tetragonal AlTiTaN₄ (space group P4₁22, #91); r2SCAN; atomic volume: 11 Å3/atom
orthorhombic Cu₃MgCo₈O₁₆ (space group C222, #21); r2SCAN+U; shear modulus: 86 GPa; E: 226 GPa
orthorhombic YPO₄ (space group Pnma, #62); r2SCAN; net spin moment: 0.0 μB/atom
Th3IrO4H4 (space group P4/mmm), (104) surface; r2SCAN+rVV10; surface energy σ: 1.1 J/m²
NaSrTiRuO6 (space group F-43m); r2SCAN; ΔHf: -2.4 eV atom⁻¹
trigonal Co₃TiS₅ (space group P3̄m1, #164); r2SCAN+rVV10; mass density: 4.87 g/cc; decomposition energy (negative if stable): 40 meV atom⁻¹; energy of cohesion: 4.74 eV atom⁻¹; N(EF): 0.30 per eV per atom
monoclinic HoCrO₄ (space group P2₁/c, #14); r2SCAN; shear modulus: 51 GPa; E: 134 GPa
rhombohedral NaSrRuTcO₆ (space group R3, #146); r2SCAN; net spin moment: 0.0 μB/atom
hexagonal Cr₆Ga₃CN₂ (space group P6₃/mcm, #193), double counting: fixed, bands: pbesol, kelvin: 600; PBEsol+DMFT at 600 K with a fixed double counting; magnetic-ion contribution to the states at the poorer edge of the DMFT gap (0 if there is no gap or a wide band sets it): 0.00 %
monoclinic Y₂O₃, gap: HSE06, wavelength: 420, thickness: 500; r2SCAN with independent particles and HSE06's gap, where absorption reaches 1 per μm (remark: by direct transitions alone, 0.35 eV above the indirect gap); photon energy at α = 1 × 10⁴ cm⁻¹: 5.97 eV
monoclinic Fe₂PdSb₆ (space group P2₁/c, #14); r2SCAN; net spin moment: 0.0 μB/atom
C40 NbGe₂(0001) slab; r2SCAN; electron work function: 4.3 eV
tetragonal Ag₂FeGaTe₄ (space group P4̄m2, #115); HSE06; calculated bandgap: 0.8 eV
monoclinic FeCoSi (space group C2/m, #12); r2SCAN; mass density: 7.38 g/cc; decomposition energy (negative if stable): 79 meV atom⁻¹; energy of cohesion: 5.00 eV atom⁻¹; N(EF): 0.47 per eV per atom
triclinic Zr₂WSe₇ (space group P1, #1); r2SCAN+rVV10; calculated bandgap: 0.0 eV
tetragonal BaAlSn₃ (space group I4mm, #107); r2SCAN; mass density: 5.81 g/cc; decomposition energy (negative if stable): 58 meV atom⁻¹; energy of cohesion: 3.44 eV atom⁻¹; N(EF): 0.34 per eV per atom
spinel MnO₂; r2SCAN+U; net spin moment: 1.0 μB/atom
Ca3La3(BO3)5 (space group P63mc); r2SCAN0; calculated minimum vertical gap between the valence and conduction bands: 7.71 eV; mass density: 4.56 g/cc; decomposition energy (negative if stable): -12 meV atom⁻¹
rhombohedral Cs₂LiCu₃F₁₂ (space group R3̄m, #166); r2SCAN+U; atomic volume: 14 Å3/atom
monoclinic ScNiZn₃Bi₄ (space group P2₁/m, #11); r2SCAN+rVV10; net spin moment: 0.0 μB/atom
monoclinic Sn₃VO₅ (space group P2₁/c, #14); r2SCAN+U+rVV10; atomic volume: 15 Å3/atom
trigonal LiFeSe₂(011̄1) slab (space group P3m1, #156); r2SCAN; surface energy σ: 0.3 J/m²
orthorhombic Pt₃Si (space group Pnma, #62); r2SCAN; mass density: 17.17 g/cc; decomposition energy (negative if stable): 72 meV atom⁻¹; energy of cohesion: 5.96 eV atom⁻¹; N(EF): 0.23 per eV per atom; vs measured: density 17.19 g/cm³ (β, CFe3 type)
tetragonal IrAg (space group P4/nmm, #129); r2SCAN; mass density: 16.00 g/cc; decomposition energy (negative if stable): 37 meV atom⁻¹; energy of cohesion: 4.96 eV atom⁻¹; N(EF): 0.58 per eV per atom